Calculated properties

barium manganite (BaMnO3) (R3m) ((0001) plane strained biaxially by +1.5%) was studied in r2SCAN meta-GGA, where its magnetization M equals 0.20 μB/atom.
BiBr2CrS2 (Pmm2) was studied in vdW-DF2, where its magnetization M equals 0.50 μB/atom.
Within B3LYP, diamond cubic silicon (Fd-3m) is found to have a theoretical electronic band gap of 2.00 eV. In the lab, Si (Fd-3m) shows a band gap of 1.11 eV (cubic).
ordered Ge0.75Si0.25 (P-4m2) ((100) plane strained biaxially by -2%) was studied in DFT (PBEsol), where its lattice parameter c equals 5.497 angstrom, its density equals 4.742 g/cm^3, its average nearest-neighbour interatomic distance equals 2.396 angstrom, its shortest Si–neighbor distance in the first coordination shell equals 2.380 angstrom, its first-shell Si bond distance (max.) equals 2.403 angstrom and its perpendicular strain ε⊥ along the (100) normal equals 1.089 %.
Ge2Y2Te5 (P-3m1) was studied in r2SCAN meta-GGA, where its directionally averaged hole effective mass (harmonic mean) equals 0.857 m₀.
N2NbTi (C2/m) ((001) plane strained biaxially by -3%) was studied in DFT (PBEsol), where its mean atomic volume equals 9.6 Å3/atom.
Ba2O6TeZn (Fm-3m) ((001) plane strained biaxially by +2%) was studied in DFT (PBEsol), where its electron effective mass m* equals 0.20 m₀.
Within PBE+D3(BJ), trigonal tellurium (P3121) (under uniaxial strain of +1% in the [1-100] direction) is found to have a unit-cell parameter a of 4.338 angstrom, a lattice parameter c of 5.938 angstrom, a density of 6.609 g/cm^3, an average nearest-neighbour interatomic distance of 2.927 angstrom, a shortest Te–neighbor distance in the first coordination shell of 2.926 angstrom and a first-shell Te bond distance (max.) of 2.930 angstrom. In experiments on unstrained Te (hexagonal (trigonal symmetry), P3121), a = 4.45, c = 5.91 Å and the density is 6.24 g/cm³ (298 K).
Within LAK, H6LuO6Y (P-6) is found to have an electron effective mass m* of 0.57 m₀.
Within WC, VW (Pm-3m) is found to have a N(E) within ~0.2 eV of EF of 0.785 states/eV per atom and an average vF of 5.835 10⁵ m/s.
tetragonal ZrOS (P4/nmm) (-1.5% biaxial strain in the (001) plane) was studied in DFT (PBE), where its theoretical electronic band gap equals 0.68 eV.
TlAlF4 (I4/mcm) was studied in PW91, where its directionally averaged hole effective mass (harmonic mean) equals 1.335 m₀.